DFT results

Cu$_{2}$MgBa(11-20) surface (R-3m, #166), 4.5 Å film
functional: DFT (r2SCAN)
average nearest-neighbor distance: 2.637 Å
separation of the film's two opposite outermost atomic planes: 2.790 Å
minimum nearest-neighbour distance: 2.412 Å

NbHf$_{2}$C$_{3}$(001) surface (I4/mmm, #139), 6.8 Å film
functional: DFT (r2SCAN)
average nearest-neighbor distance: 2.230 Å
separation of the film's two opposite outermost atomic planes: 4.548 Å
minimum nearest-neighbour distance: 2.186 Å